Simulation summary

1. non-crystalline In–Ga–Zn oxide with [In]:[Ga]:[Zn] = 2:1:2, Ga atom (bonded to 5 O at 1.86 to 2.07 Å), quenched structure 5, no defects: r2SCAN with semicore states (remark: such values missed their lab check; a learned potential made the glass) C_Q(⁷¹Ga) -10.3 MHz
2. van der Waals stack of two oppositely oriented CdCl2 monolayers in the AbC AcB arrangement, stacking order: bottom → top, anions: uppercase: HSE06 on r2SCAN+rVV10 geometries (remark: not checked against measurements) computed band-gap energy 5.22 eV
3. O vacancy with 2 N in place of 2 O beside it near the interface of amorphous HfO2 on monolayer WS2, at a depth of 1.1 Å in amorphous HfO2 from interface 1: TASK (remark: one site in one model; shallow levels aren't counted; involves a charge at which two N have bonded as N2 or its anion; the defect moves or rebonds away from this site; includes a wider rearrangement of the stack) charge state of lowest formation energy for EF at the WS2 monolayer VBM 6 e, equilibrium charge state (EF at the 1L-WS2 CBM) 0.00 e
4. a Si vacancy with added 4 H near the interface of SiO2 on Si0.75Ge0.25(110) strained to Si, 2.9 Å into the Si0.75Ge0.25 from interface 1: HISS (remark: one site in one model; includes a wider rearrangement of the stack; its rebonding leaves an atom further out short of a bond; not checked against measurements) energy required to remove 4 H as free atoms, with the charge staying at 0 11.15 eV, binding energy of 4 H atoms with respect to free atoms, positive for bound, Fermi level at the Si0.75Ge0.25 valence-band edge 11.13 eV, energy released on binding 4 free H atoms, EF at mid-gap of Si0.75Ge0.25 11.15 eV
5. HfZrO4 (HZO) (Pc), strontium-magnesium pair (Sr(Hf)–Mg(Hf)), polar orthorhombic phase, Hf and Zr in alternate (001) planes, charge -1, spin 1/2, about C1 symmetry, nucleus: Hf with 7 O at 2.05 to 2.27 Å, 4.56 Å from the atom with the most spin: HSE06 (remark: this charge is never the stable one; the isotropic part lacks core polarization) Hf-177 isotropic HFCC 0.64 MHz, ¹⁷⁷Hf anisotropic hyperfine parameter b (A∥ = a + 2b) 0.20 MHz
6. vacancy-compensated La-doped Pca2₁ HfO2, La on 6.25% of cation sites and vacancies on 1.56% of O sites, Hf30La2O63 SQS (one configuration), (001) film strained biaxially by -1%, collective polarization reversal, o-t-o path: r2SCAN+rVV10 (remark: the tetragonal structure is distorted) mean anion shift relative to the cation sublattice 0.535 Å, effective charge of an anion over its travel -1.99 e
7. a regular Si-N bond near the interface of nitrided SiO2 on Si(001), 1.5 Å into the amorphous SiO2 from interface 1, total charge 0, reaction: Si-N + HCl → Si-Cl + H-N: HSE06 (remark: one path at one site in one model; may include a change elsewhere in the stack; not checked against measurements) initial-state energy relative to the isolated neutral site and gas-phase HCl 1.02 eV, transition-state energy relative to the isolated neutral site and gas-phase HCl 3.84 eV, energy of the final state with respect to the neutral site plus free HCl 1.49 eV
8. solid Hf2(C6H15NSi)2(NMe2)4 (C6H15NSi has SMILES CC(C)(C)[Si](C)(C)[N-2]), molecular crystal, space group P21/c, Z = 2 in the primitive cell: PBE0-D4//rev-vdW-DF2 (remark: the same calculation in rev-vdW-DF2 missed its lab check on differences between like compounds; melting and decomposition are ignored; this method overstates metal-organics' vapor pressures, on average over tenfold) log₁₀[p_vap(25 °C)/Pa] -1.0, log₁₀[p_vap(125 °C)/Pa] 4.3, log₁₀[p_vap(175 °C)/Pa] 6.1, log₁₀[p_vap(225 °C)/Pa] 7.5, T_sub at a vapor pressure of 1 Torr 349 K
9. non-crystalline In–Ga–Zn oxide with [In]:[Ga]:[Zn] = 3:1:1, In atom (bonded to 5 O; to 6 O without the defect; 2.87 Å from the defect) at interstitial H (charge -1; as a hydroxyl; nearest metals Zn at 2.4 Å, Zn at 2.7 Å, In at 2.7 Å, In at 2.9 Å and In at 2.9 Å): r2SCAN (remark: such values missed their lab check, which had only other elements; a learned potential made the glass; metals trap two of the electrons, and in HSE06 such forms are almost never as stable as charge +1; includes a lasting rearrangement of the glass) ¹¹⁵In quadrupolar coupling constant C_Q 280 MHz, asymmetry parameter η of the electric field gradient tensor 0.88
10. a-HfSiO4, reaction Si-O + HBr → Si-Br + H-O of one molecule with one Si-O bond, at a typical Si–O–Si linkage of 131°, breaking bond 1.6 Å, target Si bonded to 4 O, leaving O to 2 Si: PBE0-D3(BJ) on r2SCAN+rVV10 geometries (remark: a learned potential made the glass) computed zone-centre energy gap of the cell prior to the molecule's arrival 6.71 eV
11. Hf (hafnium) (P63/mmc), F(i) diffusion, fastest diffusion direction, nearly isotropic, p(HF) = p(H2) = 1 bar, assuming a dilute solution and no compound formation: r2SCAN + harmonic transition-state theory (remark: not checked against measurements; beyond the dilute limit, so only a formal value) log₁₀[Φ/(atoms m⁻¹ s⁻¹)] at 100 °C 13.4, log₁₀[Φ/(atoms m⁻¹ s⁻¹)] at 400 °C 15.4, log₁₀[Φ/(atoms m⁻¹ s⁻¹)] at 800 °C 16.4
12. InF2(H2O)-NHIn(OH)2(H2O) (InN cluster model) + F⁻ at TS1 of aqueous In-N bond cleavage, 3 further explicit waters, etchant at 1 mol/L, a path on which the metal first binds the new group; at this point: In-F forms: ωB97M-V/SMD//B3LYP-D4 In–N(leaving group) Wiberg bond index 0.44, partial charge on the central In from IAO population analysis 1.59 e, leaving N atom charge (IAO) -1.00 e, Wiberg bond order (WBO) of the forming indium–fluorine bond 0.10
13. a-InGaO (In:Ga = 3:1), In atom (bonded to 5 O; 2.90 Å from the defect) at interstitial H (charge +1; as a hydroxyl; nearest metals In at 2.6 Å, Ga at 2.6 Å, Ga at 2.7 Å, In at 2.9 Å and In at 2.9 Å): LAK on r2SCAN geometries (remark: such values missed their lab check, which had only other elements; a learned potential made the glass) ¹¹⁵In quadrupolar coupling constant C_Q -99 MHz
14. zinc-blende GaAs (F-43m), F on As's site, net spin 1 μB at charge +1 and 0 μB at charge 0: HSE06 + one-dimensional multiphonon theory (remark: one charge is never the lowest (negative U); it has rearranged away from the named sites; one vibration describes it poorly; such values missed their lab check badly, and real capture can be far faster) direct MPE hole capture cross section at 300 K (initial charge 0) 1.2e-16 cm², direct MPE hole capture cross section at 150 K (initial charge 0) 2e-18 cm², direct MPE hole capture cross section at 450 K (initial charge 0) 4.2e-16 cm², Cp (300 K, direct multiphonon capture, defect charge q = 0 before capture) 1.9e-09 cm³/s, Ea of the hole-capture cross-section σp(T) around 300 K (initial charge state q = 0) 0.10 eV
15. zinc-blende ZnS (F-43m), antisite sulfur on the zinc sublattice, total magnetic moment 1 μB for q = +1 and 0 μB for q = 0: HSE06 (remark: other motions may carry the capture; the carrier changes its orbital on the way; such barriers missed their lab check, and real ones can be far lower) Marcus electron-capture barrier, q = +1 2.02 eV
16. α-cristobalite SiO2(101) with 4.9 single silanols per nm², band of the C-C stretch of CH bonded to two C and Ru (mixed with the skeletal bend at CH bonded to two C and Ru; bend of CH bonded to two C and Ru; the lower in wavenumber of 2 such; one mode per cell) at the reacting site after the step Ru(chd)(CO)3 → Ru(chd)(CO)2* + CO (chd = 1,3-cyclohexadiene), 1.6 nm² cell: rev-vdW-DF2 (remark: the product may have lower forms) avg. bond length (stretching bonds) 1.435 Å
17. wurtzite GaN (P63mc), Mg on Ga's site next to Mn on Ga's site, charge 0, spin 3/2, about Cs symmetry, nucleus: N with 1 Mn at 1.81 Å, 2 Ga at 1.97 to 1.98 Å and 1 Mg at 2.12 Å, 1.81 Å from the atom with the most spin: r2SCAN on HSE06 geometries ¹⁴N quadrupole coupling constant e²qQ/h 1.50 MHz, net unpaired spin inside the atomic Voronoi polyhedron -0.043 electrons
18. fluorinated wurtzite ZnO(10-10) with 11.9 F per nm², surface Zn atom (bonded to H, 2 F and 2 O; 0.9 Å below the adsorbate-free surface's top heavy atom) beside reacted B2H6 (rearranged), 0.75 nm⁻² coverage: r2SCAN ΔSCF on r2SCAN+rVV10 geometries (remark: its lab check passed, but had no case like this; the surface is metastable, as it has a lower form; other products may be lower) ΔEB(Zn 2p3/2) relative to the substrate line 0.65 eV, initial-state term of ΔEB(Zn 2p3/2) relative to the substrate line 0.12 eV, final-state contribution to the Zn 2p3/2 core-level shift relative to the substrate peak 0.53 eV
19. Y at the Cu/TiN coincidence phase boundary with (111) planes facing each other and N-terminated TiN, substitution at the most open Cu site, coverage one solute per 0.66 nm², 4 and 3 surface cells matched, relative rotation 30°, TiN strained -2.4% and -2.4%: r2SCAN (remark: not checked against measurements; an idealized interface, with no sites tried inside the TiN; may depend strongly on the coverage; the two sides sheared, so it depends on the coverage) E_seg relative to a substitutional site in bulk Cu (negative if bound) 0.11 eV
20. β-silicon nitride, boron-aluminum pair (B(Si)–Al(Si)), lowest-energy structure taken separately for each charge: DD-r2SCAN (remark: not checked against measurements) relaxation volume ΔV_rel of the -1 charge state, Fermi energy at the valence band edge -1.9 Å3, charge-state -1 relaxation volume, Fermi level pinned to the conduction band edge -4.2 Å3
21. HfN (hafnium nitride) (Fm-3m), freestanding 1.75-nm-thick (110)-oriented thin film, thickness of 11 atomic planes: r2SCAN (remark: not checked against measurements; magnetic here, unlike the bulk, perhaps spuriously) excess energy with respect to bulk at 0 K 0.225 eV atom⁻¹, surface excess energy based on nominal area at 0 K 2.77 J/m²
22. ferroelectric Pca2_1 Hf0.5Zr0.5O2(001) film sandwiched between Ti-terminated TiN(111) electrodes under short-circuit conditions, 8 cation planes thick, ordered alloy, rock-salt TiN strained to fit the film, abrupt single-domain model, polarization counted from cubic fluorite, with Zr in place of all the outermost cations at its top interface: TASK on r2SCAN+rVV10 geometries (remark: not checked against measurements; electrons in the film probably pin an interface's barrier) difference in electron barrier height averaged over both contacts (upward minus downward polarisation) -0.12 eV
23. reaction cyclo[CCCHCHCH]* → CHCHCCCH* on Co/Si-terminated CoSi(100) precovered with 16.2 Si per nm², slab cell with a surface area of 1.17 nm²: rev-vdW-DF2 (remark: this method missed its lab check on clean surfaces' barriers; the surface itself rearranges; the layer rearranges into a lower form than its reference; the barrier may be far too high, as the path may not begin at the reactant's lowest pose; the layer is metastable) forward barrier Ea,fwd, referenced to the adsorbed reactant 2.34 eV
24. alpha-alumina (R-3c), scandium substituting for aluminum, lowest-energy structure taken separately for each charge: HSE06 (remark: the supercell may bias an open shell's anisotropy; not checked against measurements) (+1/0) charge transition level above the VBM at -1.5% hydrostatic volume change 0.135 eV, (+1/0) charge transition level above the VBM at +1.5% hydrostatic volume change 0.215 eV, Fermi level above EV at which the stable charge state changes between +1 and 0, with -2% biaxial strain in the (001) plane 0.049 eV, Fermi level above EV at which the stable charge state changes between +1 and 0, with +2% biaxial strain in the (001) plane 0.130 eV, ε(+1/0) − E_VBM for the lowest-energy orientation under [100] uniaxial stress at -1% strain 0.158 eV, ε(+1/0) − E_VBM for the lowest-energy orientation under [100] uniaxial stress at +1% strain 0.168 eV
25. Sb2Te3 (antimony telluride), PKA on the Te sublattice, tetradymite structure, PKA bonded to 3 Sb, 140-atom supercell at 0 K, r2SCAN+rVV10 lattice constants, recoil direction [-0.48 1 -0.52 -0.01], 46° off the nearest bond direction, impact parameter 0.2 Å to the Te atom 4.3 Å ahead, single trajectory at a PKA energy of 14.3 eV: r2SCAN molecular dynamics instantaneous KE of the primary recoil (t = 884.17 fs) 0.15 eV
26. non-crystalline In–Ga–Zn oxide with [In]:[Ga]:[Zn] = 1:4:1, Ga atom (bonded to 4 O; 2.92 Å from the defect) at an O vacancy (charge +2; the missing O was bonded to 1 In, 1 Ga and 1 Zn; nearest metals Ga at 2.4 Å, Zn at 2.6 Å, In at 2.6 Å, Ga at 2.8 Å and Ga at 2.9 Å): LAK on r2SCAN geometries (remark: such values missed their lab check; a learned potential made the glass) C_Q(⁷¹Ga) -25.0 MHz
27. bixbyite indium oxide (Ia-3), zinc-silicon pair (Zn(In)–Si(In)), charge state 0, C1 symmetry: r2SCAN (remark: the structure may be metastable in r2SCAN) ⟨d(Si–O)⟩ over 4 O neighbors of the defect Si 1.686 Å, net μ_spin 0 μ_B
28. near-interface Ga dangling bond backed by three N, SiO2 on the polar faces of Al0.25Ga0.75N, 0.6 Å into the Al0.25Ga0.75N from interface 1, the metal face, (0001), of Al0.25Ga0.75N against SiO2, total charge 0, reaction: among the atoms of Ga-H + H2O, a step that breaks Ga-H and O-H and forms Ga-O and H-H: RPBE (remark: one path at one site in one model; not checked against measurements) energy difference between final and initial states, E_f − Ei 0.75 eV
29. Ge(100)(2×1) with two Br atoms per dimer (one on each Ge), etch step (*Ge)2(*GeBr)GeBr + H2O(g) → (*Ge)2GeBr(OH) + *GeHBr (H2O breaking the Ge-Ge dimer bond), A_cell = 1.28 nm²: transition-state theory on RPBE//r2SCAN+rVV10 (remark: r2SCAN+rVV10 missed its lab check on barriers) log10 reaction rate (s⁻¹ per free site, from gas, 1 Torr, 25 °C) -33.7, log10 reaction rate (s⁻¹ per free site, from gas, 1 Torr, 250 °C) -18.4, log10 reaction rate (s⁻¹ per free site, from gas, 1 Torr, 600 °C) -10.1
30. reaction Ti(CH3CH(CH3)O)* + H* → Ti* + CH3CH(CH3)OH* on Si/Ti-terminated C54-TiSi2(131) (axes a < b < c): harmonic transition-state theory on r2SCAN+rVV10//rev-vdW-DF2 (remark: the same calculation in rev-vdW-DF2 missed its lab check on barriers; the saddle is only one stage's, and another may be higher; DFT didn't follow the whole path) log10 of the forward rate constant in site⁻¹ s⁻¹ at 200 °C and unit coverages -13.4, log10 of the forward rate constant in site⁻¹ s⁻¹ at 300 °C and unit coverages -8.7, log10 of the forward rate constant in site⁻¹ s⁻¹ at 400 °C and unit coverages -5.4, log10(k_rev/s⁻¹) at 300 °C, per site at unit coverages 3.5
31. a-Co65Ta35, melt-quenched, collinear ferromagnetic initialisation: r2SCAN on PBEsol geometries (remark: from only two cells; some moments ended antiparallel, which may not be the lowest order; this functional tends to overestimate metals' moments; a learned potential made the glass) average absolute atomic magnetic moment 0.59 μ_B, largest atomic moment (magnitude) 1.73 μ_B
32. hydroxylated (001)-oriented monoclinic HfO2 surface with 7.6 × 10¹⁴ bridging OH/cm², band of the antisymmetric Hf-O stretch of O bonded to three Hf (mixed with the antisymmetric Hf-O stretch of O bonded to two Hf; the highest in wavenumber of 3 such; one mode per cell) at the reacting site after the step O-H* + (O)2HfCl2* → (O)3HfCl* + HCl (earlier: HfCl4 binds at O-H and loses Cl as HCl, then the grafted group loses Cl as HCl to another O-H; one surface proton had also moved), 1.1 nm² per periodic cell: rev-vdW-DF2 (remark: such values missed their lab check in r2SCAN+rVV10; the product may have lower forms) wave number (harmonic) 711 cm-1